DFT results

Formula  Method  Remark  Thermochemical threshold at 0 K [eV]
gas-phase ion-pair formation e⁻ + MoCl(PMe3) → Mo(PMe3)⁺ + Cl⁻ + e⁻  PBE0-D3(BJ)//ωB97X-D3(BJ)  not checked against measurements  6.38
the gas-phase ion-pair formation e⁻ + MoPhF5 → MoPhF4⁺ (rearranged) + F⁻ + e⁻  PBE0-D3(BJ)//ωB97X-D3(BJ)  not checked against measurements; a ground state's spin is unsure  8.27
the gas-phase dissociative electron attachment e⁻ + AlCl2(PH3) → AlCl2⁻ + PH3  r2SCAN-D4//ωB97X-D3(BJ)  not checked against measurements  -1.50
dissociation of an isolated HOF molecule into OF and H⁻ upon capture of a free electron  PBE0-D3(BJ)//ωB97X-D3(BJ)  not checked against measurements  3.40
dissociation of an isolated TaO(OH) molecule into Ta(OH) and O⁻ upon capture of a free electron  B2GP-PLYP-D3(BJ)//ωB97X-D3(BJ)  not checked against measurements; spin-contaminated  6.94
gas-phase dissociative electron attachment e⁻ + IrCp(CO)(PMe3) → IrCp(PMe3)⁻ + CO  B2GP-PLYP-D3(BJ)//ωB97X-D3(BJ)  not checked against measurements  2.55
gas-phase dissociative ionization e⁻ + AlEtCl2 → AlCl2 + C2H5⁺ + 2 e⁻  CCSD(T)//ωB97X-D3(BJ)  not checked against measurements  11.45
the gas-phase dissociative ionization e⁻ + Rh(SiH3)(CO)2 → Rh(CO)2 + SiH3⁺ + 2 e⁻  CCSD(T)//ωB97X-D3(BJ)  not checked against measurements  11.10
gas-phase dissociative electron attachment e⁻ + HfEt(NMe2) → HfEt⁻ + NMe2  PBE0-D3(BJ)//ωB97X-D3(BJ)  not checked against measurements; the spin-orbit correction may lower a closed shell slightly too much  3.71
gas-phase dissociative ionization e⁻ + Ru(allyl)(CO) → Ru(CO)⁺ + allyl + 2 e⁻  ωB97M-V//ωB97X-D3(BJ)  not checked against measurements  10.24
the gas-phase dissociative ionization e⁻ + Al(tBu)2 → Al(tBu)⁺ + tBu + 2 e⁻  B2GP-PLYP-D3(BJ)//ωB97X-D3(BJ)  not checked against measurements  8.25
gas-phase dissociative electron attachment e⁻ + Ga(NEt2) → Ga⁻ + NEt2  B2GP-PLYP-D3(BJ)//ωB97X-D3(BJ)  not checked against measurements; an atom's spin-orbit lowering may be too small  3.02
electron-induced dipolar dissociation of gaseous ReH₂ into H⁻ and ReH⁺  r2SCAN-D4//ωB97X-D3(BJ)  not checked against measurements; a ground state's spin is unsure  9.37
gas-phase ion-pair formation e⁻ + Zn(OSiMe3)2 → Zn(OSiMe3)⁺ (rearranged) + OSiMe3⁻ + e⁻  B2GP-PLYP-D3(BJ)//ωB97X-D3(BJ)  not checked against measurements  7.60
gas-phase dissociative ionization e⁻ + Ga(NEtMe)3 → Ga(NEtMe)2⁺ + NEtMe + 2 e⁻  ωB97M-V//ωB97X-D3(BJ)  not checked against measurements  8.94
the gas-phase dissociative ionization e⁻ + SiCl2(NMe2) → SiCl(NMe2) + Cl⁺ + 2 e⁻  B2GP-PLYP-D3(BJ)//ωB97X-D3(BJ)  not checked against measurements  15.55